We ran DFT (r2SCAN) on AlAs [F4̄3m, cubic] (shear plane (111), shear direction [112̄], constant isotropic confining pressure 8 GPa, all other stresses relaxed, stress and strain zeroed after pressurization) and found that its smallest aluminum–arsenic separation at maximum stress between atoms that were neighbours at zero strain is 2.38 Å and its maximum Al–As bond length at peak stress (bonds as defined in the unstrained crystal) is 2.42 Å.